Simulation summary

DFT-r2SCAN gives orthorhombic Bi8AuPd (C222, orthorhombic) a distance from gold to the furthest atom in its first coordination sphere of 3.140 Å.

DFT-PBEsol gives orthorhombic Sn8AuNi (C222, orthorhombic) a distance from gold to the furthest atom in its first coordination sphere of 2.897 Å.

DFT-PBE predicts that monoclinic Sn3CuAu2 (C2/m, monoclinic) (+1% biaxial strain in the (001) plane) has a distance from gold to the furthest atom in its first coordination sphere of 2.958 Å and a relative change in the (001) interplanar spacing of -1.048 %.

DFT-PBEsol predicts that orthorhombic Sn2CuAu (Imm2, orthorhombic) (+1% biaxial strain in the (010) plane) has a distance from gold to the furthest atom in its first coordination sphere of 2.938 Å and a relative change in the (010) interplanar spacing of -0.690 %.

DFT-PBEsol gives Mn2AuAl (Pmmm) (-0.75% biaxial strain in the (001) plane) a distance from gold to the furthest atom in its first coordination sphere of 2.781 Å and a relative change in the (001) interplanar spacing of 0.583 %.

DFT-PBE predicts that orthorhombic Sn8CuAu (C222, orthorhombic) (-0.5% biaxial strain in the (001) plane) has a distance from gold to the furthest atom in its first coordination sphere of 2.944 Å.

DFT-PBEsol gives orthorhombic Zn2AuMn3 (Cmmm, orthorhombic) (-0.8% uniaxial strain along [001]) a distance from gold to the furthest atom in its first coordination sphere of 2.744 Å and a mean lateral strain ε_lat of 0.416 %.

DFT-PBE gives Li2Au3Cl6 (C2/m) (at 1.5 GPa) a distance from gold to the furthest atom in its first coordination sphere of 2.489 Å and a volumetric strain of -10.44 %.

DFT-r2SCAN predicts that monoclinic Bi2AuAgK4 (C2/m, monoclinic) (+1% biaxial strain in the (100) plane) has a distance from gold to the furthest atom in its first coordination sphere of 2.761 Å and a relative change in the (100) interplanar spacing of -0.795 %.

DFT-r2SCAN predicts that orthorhombic Sn2Pb2Au (Ccc2, orthorhombic) has a distance from gold to the furthest atom in its first coordination sphere of 3.022 Å.

DFT-PBEsol predicts that orthorhombic SnAg2Au (Pmm2, orthorhombic) (-1.6% biaxial strain in the (010) plane) has a distance from gold to the furthest atom in its first coordination sphere of 3.036 Å and a relative change in the (010) interplanar spacing of 1.691 %.

DFT-PBE predicts that Au3PdSn4 (P2/m) (-1% uniaxial strain along [100]) has a distance from gold to the furthest atom in its first coordination sphere of 2.975 Å and a mean lateral strain ε_lat of 0.306 %.

DFT-PBEsol gives monoclinic Au3Pd2Ir (C2/m, monoclinic) (-2.4% biaxial strain in the (100) plane) a distance from gold to the furthest atom in its first coordination sphere of 2.937 Å and a relative change in the (100) interplanar spacing of 3.422 %.

DFT-PBEsol predicts that orthorhombic AuLa (Cmcm, orthorhombic) (at 0.5 GPa) has a distance from gold to the furthest atom in its first coordination sphere of 3.192 Å and a volumetric strain of -0.674 %.

DFT-r2SCAN gives monoclinic In7Cu2Ag2Au (P2, monoclinic) (at 6 GPa) a distance from gold to the furthest atom in its first coordination sphere of 3.554 Å and a volumetric strain of -6.790 %.

DFT-PBEsol gives Na4Au3 (Cmmm) (-0.5% biaxial strain in the (001) plane) a distance from gold to the furthest atom in its first coordination sphere of 3.058 Å and a relative change in the (001) interplanar spacing of 0.137 %.

DFT-r2SCAN gives CoNiAu2Sn4 (P2/m) (+3% biaxial strain in the (100) plane) a distance from gold to the furthest atom in its first coordination sphere of 2.912 Å and a relative change in the (100) interplanar spacing of -1.906 %.

DFT-PBEsol predicts that orthorhombic AuCoGeSi (Pmn2_1, orthorhombic) (-2.4% biaxial strain in the (010) plane) has a distance from gold to the furthest atom in its first coordination sphere of 2.951 Å and a relative change in the (010) interplanar spacing of 2.916 %.

DFT-PBEsol gives orthorhombic Hg2CuAuSi2 (F222, orthorhombic) (at 10 GPa) a distance from gold to the furthest atom in its first coordination sphere of 2.756 Å and a volumetric strain of -7.476 %.

DFT-PBE predicts that monoclinic BiSnCuAu (P2/m, monoclinic) (-0.8% uniaxial strain along [010]) has a distance from gold to the furthest atom in its first coordination sphere of 2.963 Å.

PBE+D3(BJ) gives AuBiCl4 (Cmmm) (at 6 GPa) a distance from gold to the furthest atom in its first coordination sphere of 2.574 Å and a volumetric strain of -12.78 %.

DFT-PBEsol predicts that orthorhombic AuSbSSe (Amm2, orthorhombic) has a distance from gold to the furthest atom in its first coordination sphere of 2.696 Å.

DFT-PBEsol gives Au2O3 (Fdd2) (+2.4% uniaxial strain along [001]) a distance from gold to the furthest atom in its first coordination sphere of 2.064 Å and a mean lateral strain ε_lat of -0.632 %.

DFT (LDA) predicts that orthorhombic Sn2Cu3Au3 (Amm2, orthorhombic) (+3.38% shear strain between [001] and [100]) (remark: doubtful) has a distance from gold to the furthest atom in its first coordination sphere of 3.219 Å.

DFT-PBEsol predicts that K2AuAs (Cmcm) (-2% biaxial strain in the (001) plane) has a distance from gold to the furthest atom in its first coordination sphere of 2.487 Å and a relative change in the (001) interplanar spacing of 1.937 %.

DFT-PBEsol gives orthorhombic HgZnAu2Ca3Sr3 (Amm2, orthorhombic) (+2.4% biaxial strain in the (001) plane) a distance from gold to the furthest atom in its first coordination sphere of 3.314 Å and a relative change in the (001) interplanar spacing of -2.300 %.

DFT (LDA) gives AuSn4 (Ccce) (-1.2% uniaxial strain along [001]) a distance from gold to the furthest atom in its first coordination sphere of 2.868 Å and a mean lateral strain ε_lat of 0.346 %.

DFT-PBE predicts that PtAuSn8 (C222) (+2.4% biaxial strain in the (010) plane) has a distance from gold to the furthest atom in its first coordination sphere of 2.969 Å and a relative change in the (010) interplanar spacing of -1.599 %.

DFT-PBEsol predicts that orthorhombic Sn2AuPd5 (Amm2, orthorhombic) (at 12 GPa) has a distance from gold to the furthest atom in its first coordination sphere of 2.865 Å and a volumetric strain of -5.730 %.

DFT-PBE predicts that monoclinic Sn4Cu3Au (P2/m, monoclinic) (+0.8% biaxial strain in the (001) plane) has a distance from gold to the furthest atom in its first coordination sphere of 2.865 Å and a relative change in the (001) interplanar spacing of -1.066 %.

DFT-PBE predicts that orthorhombic Au2Na4SbAs (Amm2, orthorhombic) has a distance from gold to the furthest atom in its first coordination sphere of 2.999 Å.

DFT-PBE predicts that orthorhombic SnIn3Au4 (Pmm2, orthorhombic) (-1.2% uniaxial strain along [001]) has a distance from gold to the furthest atom in its first coordination sphere of 3.157 Å and a mean lateral strain ε_lat of 0.512 %.